Computed values

Formula  Space group  Case  Theory  Remark  Ionization energy [eV]
InBi₂SbTe₆  -  two-dimensional crystal  LAK  doubtful  5.17
FeB-type LaSi  Pnma  (010) surface, 4.0 Å film  DFT-PBE  -  2.49
TaLaBa₂O₆ (010) surface  C2/m  9.2 Å thick  DFT-PBEsol  -  4.74
AlGaInAs₃ (112̄0) surface  P3m1  6.2 Å thick  PBEsol+D3  -  5.14